Computed values

We ran r2SCAN meta-GGA on GaAlN₂ (space group Pmc2₁, #26) and found that its maximum first-shell bond length around nitrogen is 1.965 Å.
When AlB₂N₃ (space group Imm2, #44) is calculated with r2SCAN meta-GGA, the maximum first-shell bond length around nitrogen is 1.639 Å.
We ran r2SCAN meta-GGA on LaLu₃N₂Se₂F₂ (space group Cm, #8) (-1% biaxial strain in the (010) plane) and found that its maximum first-shell bond length around nitrogen is 2.343 Å and its out-of-plane strain ε⊥ for the (010) orientation is 0.565 %.
We ran r2SCAN meta-GGA on YScAl₂N₄ (space group C2/m, #12) (-1.2% biaxial strain in the (010) plane) and found that its maximum first-shell bond length around nitrogen is 2.341 Å and its out-of-plane strain ε⊥ for the (010) orientation is 0.656 %.
When YScIn2N4 (space group P2/m) (+2.4% biaxial strain in the (001) plane) is calculated with r2SCAN meta-GGA, the maximum first-shell bond length around nitrogen is 2.427 Å and the out-of-plane strain ε⊥ for the (001) orientation is -1.193 %.
We ran r2SCAN meta-GGA on Mg₂GaPN₄ (space group Pmn2₁, #31) and found that its maximum first-shell bond length around nitrogen is 1.679 Å.
We ran HSE06 hybrid DFT on InAl₂NAs₂ (space group Imm2, #44) (-1.5% biaxial strain in the (100) plane) and found that its maximum first-shell bond length around nitrogen is 1.855 Å and its out-of-plane strain ε⊥ for the (100) orientation is 1.042 %.
We ran r2SCAN meta-GGA on InAl₃N₄ (space group Pm, #6) (+2% biaxial strain in the (010) plane) and found that its maximum first-shell bond length around nitrogen is 2.185 Å and its out-of-plane strain ε⊥ for the (010) orientation is -1.153 %.
We ran r2SCAN meta-GGA on ScInGa2N4 (space group P2/m) (+2% uniaxial strain along [001]) and found that its maximum first-shell bond length around nitrogen is 2.313 Å and its average transverse strain is -0.499 %.
We ran r2SCAN+D3(BJ) on AgNCO (space group Cmcm, #63) (+1.6% biaxial strain in the (010) plane) and found that its maximum first-shell bond length around nitrogen is 1.230 Å.
When N (space group C2/c) (at 6 GPa) is calculated with rVV10, the maximum first-shell bond length around nitrogen is 1.102 Å and the volume change is -33.00 %.
When InAl₂B₂N₅ (space group Imm2, #44) (-1.5% uniaxial strain along [001]) is calculated with HSE06 hybrid DFT, the maximum first-shell bond length around nitrogen is 2.088 Å and the average transverse strain is 0.483 %.
When GaAlB2N4 (space group Pm) (-1.5% biaxial strain in the (010) plane) is calculated with r2SCAN meta-GGA, the maximum first-shell bond length around nitrogen is 1.683 Å and the out-of-plane strain ε⊥ for the (010) orientation is 0.764 %.
We ran GGA-PBEsol on Sc₂AlN₃ (space group Immm, #71) and found that its maximum first-shell bond length around nitrogen is 2.234 Å.
We ran r2SCAN meta-GGA on CN (space group Pnnm, #58) (+1% biaxial strain in the (010) plane) and found that its maximum first-shell bond length around nitrogen is 1.486 Å and its out-of-plane strain ε⊥ for the (010) orientation is -0.522 %.
When gamma-P₃N₅ (-3% uniaxial strain along [100]) is calculated with r2SCAN meta-GGA, the maximum first-shell bond length around nitrogen is 1.715 Å and the average transverse strain is 0.249 %.
We ran r2SCAN meta-GGA on PNO (space group I212121) (-3% biaxial strain in the (010) plane) and found that its maximum first-shell bond length around nitrogen is 1.559 Å and its out-of-plane strain ε⊥ for the (010) orientation is 0.228 %.
When RuNO₂F₆ (space group Cmmm, #65) (at 1.5 GPa) is calculated with r2SCAN+D3(BJ), the maximum first-shell bond length around nitrogen is 1.114 Å and the volume change is -6.225 %.
We ran r2SCAN meta-GGA on La₄N₂S₃ (space group C2/c, #15) (+1.5% uniaxial strain along [010]) and found that its maximum first-shell bond length around nitrogen is 2.407 Å and its average transverse strain is -0.499 %.
We ran r2SCAN meta-GGA on Sc2InGaN4 (space group Amm2) and found that its maximum first-shell bond length around nitrogen is 2.167 Å.
We ran r2SCAN meta-GGA on In3GaN2As2 (space group Cm) (+0.5% biaxial strain in the (010) plane) and found that its maximum first-shell bond length around nitrogen is 2.264 Å and its out-of-plane strain ε⊥ for the (010) orientation is -0.318 %.
We ran r2SCAN meta-GGA on YMoN3 (space group Ama2) (-0.75% biaxial strain in the (010) plane) and found that its maximum first-shell bond length around nitrogen is 2.152 Å and its out-of-plane strain ε⊥ for the (010) orientation is 0.735 %.
When ScAl₃N₄ (space group Pm, #6) (+3% biaxial strain in the (100) plane) is calculated with r2SCAN meta-GGA, the maximum first-shell bond length around nitrogen is 2.174 Å and the out-of-plane strain ε⊥ for the (100) orientation is -3.191 %.
When Al₂NP (space group Pmn2₁, #31) (-2% biaxial strain in the (001) plane) is calculated with r2SCAN meta-GGA, the maximum first-shell bond length around nitrogen is 1.995 Å and the out-of-plane strain ε⊥ for the (001) orientation is 1.064 %.
We ran r2SCAN meta-GGA on Y2AlN3 (space group Immm) (+0.8% biaxial strain in the (010) plane) and found that its maximum first-shell bond length around nitrogen is 2.468 Å and its out-of-plane strain ε⊥ for the (010) orientation is -0.601 %.
We ran r2SCAN+D3(BJ) on C₆H₄ClNO₂ (space group P1, #1) (at 3 GPa) and found that its maximum first-shell bond length around nitrogen is 1.337 Å and its volume change is -12.99 %.
We ran r2SCAN meta-GGA on orthorhombic MgSiN₂ and found that its maximum first-shell bond length around nitrogen is 1.758 Å.
We ran r2SCAN meta-GGA on Li₅NBr₂ (space group Immm, #71) (at 4 GPa) and found that its maximum first-shell bond length around nitrogen is 1.901 Å and its volume change is -10.85 %.
When Be₂PN₃ (space group Cmc2₁, #36) is calculated with r2SCAN meta-GGA, the maximum first-shell bond length around nitrogen is 1.837 Å.
When MnFe2ZnN (space group P4/mmm) (+2% biaxial strain in the (110) plane) is calculated with r2SCAN meta-GGA (remark: doubtful: two programs disagree under PBEsol), the maximum first-shell bond length around nitrogen is 2.049 Å.
We ran HSE06 hybrid DFT on ScMoN₃ (space group Ama2, #40) (+4.5% biaxial strain in the (100) plane) and found that its maximum first-shell bond length around nitrogen is 1.919 Å and its out-of-plane strain ε⊥ for the (100) orientation is -3.515 %.
When Ta3N5 (space group Cmcm) (+1.5% biaxial strain in the (010) plane) is calculated with r2SCAN meta-GGA, the maximum first-shell bond length around nitrogen is 2.260 Å and the out-of-plane strain ε⊥ for the (010) orientation is -1.214 %.